| Compound | Symmetry | Method | Result |
|---|---|---|---|
| Pd4Pt5Cu | P4/mmm, No. 123 | DFT (r2SCAN) | interband ε2 (3 eV) 11; interband ε2 (5 eV) 4.3 |
| MnIr2Zn | Fm-3m, No. 225 | DFT (r2SCAN) | interband ε2 (0.5 eV) 30; interband ε2 (0.75 eV) 28; interband ε2 (1 eV) 39; interband ε2 (1.25 eV) 32; interband ε2 (1.5 eV) 34; interband ε2 (2 eV) 27 |
| Sn5AsTe4 | I4/mmm, No. 139 | r²SCAN+rVV10 | interband ε2 (3 eV) 15; interband ε2 (5 eV) 2.5 |
| NbFeSn | F-43m, No. 216 | DFT (r2SCAN) | interband ε2 (3 eV) 19; interband ε2 (5 eV) 12 |